Simulation summary

| compound | case | method | remark | net per-cycle Ru growth at 200 °C [atoms/nm²] |
|---|---|---|---|---|
| ruthenium thermal ALD on the Ru(0001) surface by alternating Ru(Me-amd)2(CO)2 and HCHO pulses | doses: 10 Pa for 2 s then 100 Pa for 10 s, with 5 s purges, Me-amd: N,N'-dimethylacetamidinate | a mean-field microkinetic model on r2SCAN+rVV10//rev-vdW-DF2 (worse than guessing on published processes) | this model missed its lab check; the model has no sink for the precursor's carbon, so any that stays limits growth; self-limited growth, with solid C favoured; not yet steady | 0.15 |